Computed values

| Formula | System | Functional | Shortest distance from the molecule's C to the surface's Ru [Å] | Elevation of the precursor's Hf above the highest non-hydrogen atom of the undisturbed layer [Å] | net Bader charge on the adsorbed molecule [e] |
|---|---|---|---|---|---|
| clean Ru(0001) surface | (cyclopentadienyl)tris(dimethylamido)hafnium adsorbed on a full inhibitor layer of bis(dimethylamino)dimethylsilane (bound by SiMe2(NMe2)2 → SiC6H17N2* + ½ H2; 1.9 per nm²), less one molecule per cell,, supercell area of 1.57 nm² | r2SCAN+rVV10 | 2.17 | -0.4 | -0.46 |